First-principles data

According to transition-state theory on HSE06-D3(BJ)//r2SCAN+rVV10 (no better than guessing on published processes), the initial uptake of SiH3Cl with no inhibitor on bare Si(100), with buckled dimers (p(2×2)) versus methylated amorphous SiO2 (a model of SiOCH), with 2.8 Si-CH3 and 1.4 OH per nm² (precursor at 10 Pa) (remark: r2SCAN+rVV10 missed its lab check on sticking probabilities; first steps on ideal surfaces, not a film's selectivity; one patch of a glass that a learned potential made; the slab may have a lower form; this approach missed its lab check on selectivity) has a log10 S at 400 °C (S being the uptake rate on bare Si divided by that on SiOCH) of 7.6, a log10 S at 500 °C (S being the uptake rate on bare Si divided by that on SiOCH) of 6.6 and a log10 S at 600 °C (S being the uptake rate on bare Si divided by that on SiOCH) of 5.4.